Computed values

[r2SCAN meta-GGA] Ga9In2Sn in P4/mmm: nearest-neighbour spacing d(Ga–Ga) = 3.01 angstrom, first-neighbor distance r(In–Ga) = 3.04 angstrom, first-neighbor distance r(Ga–Sn) = 3.07 angstrom
[r²SCAN+U] Ag3Br2F6U in C2/m: first-neighbor distance r(U–F) = 2.08 angstrom, first-neighbor distance r(Ag–Br) = 2.57 angstrom, first-neighbor distance r(Ag–F) = 2.60 angstrom
[r2SCAN meta-GGA] BaPtZn4 in Pmma: first-neighbor distance r(Pt–Zn) = 2.45 angstrom, nearest-neighbour spacing d(Zn–Zn) = 2.72 angstrom, first-neighbor distance r(Ba–Pt) = 3.17 angstrom
[r²SCAN+rVV10] Cs2Cu2ThTe4 in C2/m: first-neighbor distance r(Cu–Te) = 2.62 angstrom, first-neighbor distance r(Th–Te) = 3.10 angstrom, first-neighbor distance r(Cs–Te) = 3.72 angstrom
[r2SCAN meta-GGA] PdS8Ti4 in R-3m: first-neighbor distance r(Ti–S) = 2.43 angstrom, first-neighbor distance r(Pd–S) = 2.57 angstrom
[r²SCAN+rVV10] CeP2S6 in P42/m: first-neighbor distance r(P–S) = 2.01 angstrom, first-neighbor distance r(Ce–S) = 2.77 angstrom
[r2SCAN meta-GGA] La8Ru3Rh2 in C2/m: first-neighbor distance r(La–Ru) = 2.73 angstrom, first-neighbor distance r(La–Rh) = 2.84 angstrom
[r²SCAN+rVV10] Sb4SeTe2 in R-3m: nearest-neighbour spacing d(Sb–Sb) = 2.90 angstrom, first-neighbor distance r(Sb–Te) = 2.98 angstrom, first-neighbor distance r(Sb–Se) = 3.01 angstrom